Computed values

1. alpha-quartz silicon(IV) oxide [No. 154], Cr_Si defect: DD-RSH-CAM shortest Cr–O bond length, q = -1 1.83 Å, distance of the Cr atom from the lattice site, charge -1 0.27 Å, shortest Cr–O bond length, q = -2 1.97 Å, distance of the Cr atom from the lattice site, charge -2 0.24 Å
2. rutile TiO2 [P42/mnm], Cr on Ti's site: HSE shortest Cr–O bond length, q = -1 1.98 Å, distance of the Cr atom from the lattice site, charge -1 0.00 Å, shortest Cr–O bond length, q = -2 1.98 Å, distance of the Cr atom from the lattice site, charge -2 0.00 Å
3. rhombohedral lithium metaniobate [No. 161], Crᵢ defect: HSE (remark: the guest may have taken a host atom's site; this charge state isn't settled) shortest Cr–O bond length, q = +6 1.66 Å, shortest Cr–O bond length, q = +5 1.65 Å, shortest Cr–O bond length, q = +4 1.80 Å, shortest Cr–O bond length, q = +3 1.98 Å
4. MgO (magnesium monoxide), Crᵢ defect: HSE shortest Cr–O bond length, q = +2 1.91 Å, shortest Cr–O bond length, q = +1 1.90 Å, shortest Cr–O bond length, q = 0 1.87 Å
5. alpha-quartz germanium(IV) oxide [No. 152], Cr_Ge defect: DD-RSH-CAM shortest Cr–O bond length, q = +2 1.59 Å, distance of the Cr atom from the lattice site, charge +2 0.06 Å, shortest Cr–O bond length, q = +1 1.65 Å, distance of the Cr atom from the lattice site, charge +1 0.02 Å, shortest Cr–O bond length, q = 0 1.73 Å, distance of the Cr atom from the lattice site, charge 0 0.00 Å
6. bixbyite diindium trioxide, Cr_In defect, 24d Wyckoff site with 6 oxygen neighbors, average site–O distance 2.19 Å: HSE (remark: this charge state isn't settled) shortest Cr–O bond length, q = +3 1.67 Å, distance of the Cr atom from the lattice site, charge +3 0.27 Å, shortest Cr–O bond length, q = +2 1.73 Å, distance of the Cr atom from the lattice site, charge +2 0.10 Å, shortest Cr–O bond length, q = +1 1.90 Å, distance of the Cr atom from the lattice site, charge +1 0.03 Å
7. Pb₂ZrTiO₆ (lead zirconate titanate 50/50) [No. 160], Cr_Zr defect: HSE shortest Cr–O bond length, q = -1 1.95 Å, distance of the Cr atom from the lattice site, charge -1 0.19 Å
8. tetragonal PbTiO3 [P4mm], Cr on Pb's site: DD-RSH-CAM shortest Cr–O bond length, q = +3 1.51 Å, distance of the Cr atom from the lattice site, charge +3 0.95 Å, shortest Cr–O bond length, q = +1 1.85 Å, distance of the Cr atom from the lattice site, charge +1 0.73 Å, shortest Cr–O bond length, q = 0 1.98 Å, distance of the Cr atom from the lattice site, charge 0 1.06 Å